Tl2SnCl5F (I4mm) | r²SCAN+SOC | valence spin splitting: 0.00 meV | conduction spin splitting: 0.00 meV
Tl2Bi2SnO6 (P-3) | r²SCAN+SOC | valence spin splitting: 0.00 meV | valence spin splitting coefficient α: 0.00 eV Å | conduction spin splitting: 0.00 meV | conduction spin splitting coefficient α: 0.00 eV Å
Li2NbO6Ta (P4mm, #99) | r²SCAN+SOC | valence spin splitting: 0.00 meV | conduction spin splitting: 0.00 meV
KHg2InS4 (I222) | r²SCAN+SOC | valence spin splitting: 15 meV | conduction spin splitting: 0.00 meV | conduction spin splitting coefficient α: 0.15 eV Å
BaLiS3Sc (Cmcm, #63) | r²SCAN+SOC | valence spin splitting: 0.00 meV | valence spin splitting coefficient α: 0.00 eV Å | conduction spin splitting: 0.00 meV | conduction spin splitting coefficient α: 0.00 eV Å
C2LiN4Sc (Pbcn, #60) | r²SCAN+SOC | valence spin splitting: 0.00 meV | valence spin splitting coefficient α: 0.00 eV Å | conduction spin splitting: 0.00 meV | conduction spin splitting coefficient α: 0.00 eV Å
ClH3O5 (P21/c, #14) | r²SCAN+SOC | valence spin splitting: 0.00 meV | valence spin splitting coefficient α: 0.00 eV Å | conduction spin splitting: 0.00 meV | conduction spin splitting coefficient α: 0.00 eV Å
CaC2O4·H2O (P21/c, #14) | r²SCAN+SOC | valence spin splitting: 0.00 meV | valence spin splitting coefficient α: 0.00 eV Å | conduction spin splitting: 0.00 meV | conduction spin splitting coefficient α: 0.00 eV Å
F12Fr2Ga3Na (R-3m, #166) | r²SCAN+SOC | valence spin splitting: 0.00 meV | valence spin splitting coefficient α: 0.00 eV Å | conduction spin splitting: 0.00 meV | conduction spin splitting coefficient α: 0.00 eV Å
Mg2ZnCl6 (P-31m) | r²SCAN+SOC | valence spin splitting: 0.00 meV | valence spin splitting coefficient α: 0.00 eV Å | conduction spin splitting: 0.00 meV | conduction spin splitting coefficient α: 0.00 eV Å
CsF5OTiZn (Imma, #74) | r²SCAN+SOC | valence spin splitting: 0.00 meV | valence spin splitting coefficient α: 0.00 eV Å | conduction spin splitting: 0.00 meV | conduction spin splitting coefficient α: 0.00 eV Å
Ag3Ba3InTe6 (Cmc21, #36) | r²SCAN+SOC | valence spin splitting: 0.00 meV | valence spin splitting coefficient α: 0.14 eV Å | conduction spin splitting: 0.00 meV | conduction spin splitting coefficient α: 0.24 eV Å
Ba2HfO6Zr (Fm-3m, #225) | r²SCAN+SOC | valence spin splitting: 0.00 meV | valence spin splitting coefficient α: 0.00 eV Å | conduction split off energy: 0.16 eV | conduction spin splitting: 0.00 meV | conduction spin splitting coefficient α: 0.00 eV Å
Cl8K2U (C2/m, #12) | r²SCAN+SOC | valence spin splitting: 0.00 meV | valence spin splitting coefficient α: 0.00 eV Å | conduction spin splitting: 0.00 meV | conduction spin splitting coefficient α: 0.00 eV Å
C10H4Br4N2 (Cc, #9) | r²SCAN+SOC | valence spin splitting: 12 meV | conduction spin splitting: 0.00 meV
K8O3Br2 (C2/m) | r²SCAN+SOC | valence spin splitting: 0.00 meV | valence spin splitting coefficient α: 0.00 eV Å | conduction spin splitting: 0.00 meV | conduction spin splitting coefficient α: 0.00 eV Å
K2PaRbS4 (P2/m, #10) | r²SCAN+SOC | valence spin splitting: 0.00 meV | valence spin splitting coefficient α: 0.00 eV Å | conduction spin splitting: 0.00 meV | conduction spin splitting coefficient α: 0.00 eV Å
silver bismuth disulfide (R-3m, #166) | r²SCAN+SOC | valence spin splitting: 0.00 meV | valence spin splitting coefficient α: 0.00 eV Å | conduction spin splitting: 0.00 meV | conduction spin splitting coefficient α: 0.00 eV Å
RhSbO4 (Pnc2) | r²SCAN+SOC | valence spin splitting: 9 meV | conduction spin splitting: 19 meV | conduction spin splitting coefficient α: 0.38 eV Å
germania (C2/c, #15) | r²SCAN+SOC | valence spin splitting: 0.00 meV | valence spin splitting coefficient α: 0.00 eV Å | conduction spin splitting: 0.00 meV | conduction spin splitting coefficient α: 0.00 eV Å
tin(II) pyrophosphate (P-1, #2) | r²SCAN+SOC | valence spin splitting: 0.00 meV | valence spin splitting coefficient α: 0.00 eV Å | conduction spin splitting: 0.00 meV | conduction spin splitting coefficient α: 0.00 eV Å
AlCsO8Se2 (P-3, #147) | r²SCAN+SOC | valence spin splitting: 0.00 meV | valence spin splitting coefficient α: 0.00 eV Å | conduction spin splitting: 0.00 meV | conduction spin splitting coefficient α: 0.00 eV Å
pertechnetyl fluoride (P21/c, #14) | r²SCAN+SOC | valence spin splitting: 0.00 meV | valence spin splitting coefficient α: 0.00 eV Å | conduction spin splitting: 0.00 meV | conduction spin splitting coefficient α: 0.00 eV Å
InP5 (Pmc21, #26) | r²SCAN+SOC | valence spin splitting: 6 meV | conduction spin splitting: 15 meV
Ac2AlRhO6 (Fm-3m) | r²SCAN+SOC | valence spin splitting: 0.00 meV | valence spin splitting coefficient α: 0.00 eV Å | conduction spin splitting: 0.00 meV | conduction spin splitting coefficient α: 0.00 eV Å
BCaHO3 (P21, #4) | r²SCAN+SOC | valence spin splitting: 0.00 meV | conduction spin splitting: 0.00 meV
Rb3NpO4(OH)2·H2O (P21/c, #14) | r²SCAN+SOC | valence spin splitting: 0.00 meV | valence spin splitting coefficient α: 0.00 eV Å | conduction spin splitting: 0.00 meV | conduction spin splitting coefficient α: 0.00 eV Å
GeK2O6Rh2 (C2/m, #12) | r²SCAN+SOC | valence spin splitting: 0.00 meV | valence spin splitting coefficient α: 0.00 eV Å | conduction spin splitting: 0.00 meV | conduction spin splitting coefficient α: 0.00 eV Å
As3BaCuSi2 (Pnma, #62) | r²SCAN+SOC | valence spin splitting: 0.00 meV | valence spin splitting coefficient α: 0.00 eV Å | conduction spin splitting: 0.00 meV | conduction spin splitting coefficient α: 0.00 eV Å
BaCu2Sb2Se6 (P-1) | r²SCAN+SOC | valence spin splitting: 0.00 meV | valence spin splitting coefficient α: 0.00 eV Å | conduction spin splitting: 0.00 meV | conduction spin splitting coefficient α: 0.00 eV Å
CaGe2S4 (Pnma, #62) | r²SCAN+SOC | valence spin splitting: 0.00 meV | valence spin splitting coefficient α: 0.00 eV Å | conduction spin splitting: 0.00 meV | conduction spin splitting coefficient α: 0.00 eV Å
As2BaMg2 (I4/mmm, #139) | r²SCAN+SOC | valence spin splitting: 0.00 meV | valence spin splitting coefficient α: 0.00 eV Å | conduction spin splitting: 0.00 meV | conduction spin splitting coefficient α: 0.00 eV Å